Within DFT-r2SCAN, Np1 S2 in #129 is found to have a density of states within about 0.2 eV of the Fermi energy of 0.664 states/eV per atom, an electron spin polarization in an energy window around E_F of 72.02 % and a maximum local spin moment of 3.579 μ_B.
Co2AlSi in Fm-3m (spins alternating (110) planes) was studied in WC, where its calculated band gap equals 0.0 eV.
Fe3Co3Ni in Fmm2 was studied in MACE-MPA-0 (machine-learned potential), where its bulk elastic modulus equals 198 GPa.
Within vdW-DF3-opt1, BaPtGe2 in R-3m is found to have an enthalpy of formation of -0.7 eV/atom.
Ba1 Sb2 Zn1 in #139 was studied in DFT-r2SCAN, where its V/N equals 30 Å^3/atom.
Mn1 O6 Pt3 in #65 was studied in DFT-PBEsol (remark: not the ground state), where its bulk elastic modulus equals 216 GPa.
Within DFT-PBEsol, C3 Hf2 Nb2 in #160 is found to have an enthalpy of formation of -0.8 eV/atom.
Hf3 S3 Se2 Te1 in #8 was studied in PET-OMat-S (machine-learned potential) (remark: doubtful: it includes the strain energy of another functional's geometry), where its enthalpy of formation equals -1.2 eV/atom.